Cu3Te2 in P-3m1, #164 | GGA-PBEsol | lowest zone-center optical phonon frequency (negative if imaginary): 75.59 cm⁻¹ | basal-plane resistivity due to electron-phonon scattering at 300 K: 15.25 μΩ·cm | 300 K lattice-scattering resistivity along c: 26.43 μΩ·cm | electron-phonon coupling strength λ: 0.320 | electron mean free path λ (300 K): 9.984 nm
Cs2KAlCl6 in Fm-3m | PET-OMAD-S (machine-learned potential) | polycrystalline P-wave velocity: 3.246 km/s | transverse sound velocity vt of the polycrystalline aggregate: 1.759 km/s | Debye temperature from elastic constants: 189.4 K
AgCu5 in P4/mmm | HSE | formation energy: 0.05 eV per atom
MgCd2ZnSe4 in R3m | WC | effective mass of electrons: 0.09 mₑ
chalcopyrite MgSiP2 in I-42d, at 0.5 GPa | MN15 | calculated Eg^dir: 3.160 eV [experiment: MgSiP2 (chalcopyrite, I-42d) at ambient pressure: band gap 2.03 eV]
YZnSi in I41md, #109, in the LaZnSi lattice | GGA-PBEsol | basal-plane resistivity due to electron-phonon scattering at 300 K: 37.73 μΩ·cm | 300 K lattice-scattering resistivity along c: 35.26 μΩ·cm | electron-phonon coupling strength λ: 0.474 | electron mean free path λ (300 K): 5.005 nm
Cs2LiAlCl6 in P-3m1, #164 | HSE | calculated Eg^dir: 6.174 eV
ZnCd3S4 in P-43m, #215 | r²SCAN+D4 | relative permittivity εr (electronic contribution, averaged over directions): 5.505 | direction-averaged n(0): 2.346 | linear birefringence (e-ray index minus o-ray index): 0.000
YIn2AlN4 in Pm, #6, in the YGa2AlN4 lattice | HSE | calculated Eg^dir: 2.617 eV
NbCo4Ag in F-43m, #216 | WC | calculated E_gap: 0.00 eV
Hg4Zn2S3Se3 in P3m1, #156 | CAM-B3LYP | calculated Eg^dir: 2.903 eV
Ba2TiPtO6 in Fm-3m | r²SCAN | calculated E_gap: 1.27 eV
Mg2CdZn2Se5 in R3m, #160, (0001) biaxial strain, ε = +1.5% | r²SCAN | average volume per atom: 25.8 Å³/atom
In3AlP4 in R3m, #160 | PET-MAD-S 1.6 (machine-learned potential) | lowest zone-center optical phonon frequency (negative if imaginary): 46.15 cm⁻¹
CuCd2InSe4 in Cm, #8 | r²SCAN | cell length a: 15.67 angstrom | length of lattice vector b: 4.220 angstrom | unit-cell parameter c: 7.291 angstrom | ρ: 5.596 g/cm³ | average nearest-neighbor distance: 2.529 angstrom | β angle of the conventional unit cell: 117.7 °
GaAl6P4As3 in R3m, #160, (11-20) biaxial strain, ε = -2% | r²SCAN | strain energy per atom: 9.678 meV per atom | average in-plane stress (tensile positive): -3.657 GPa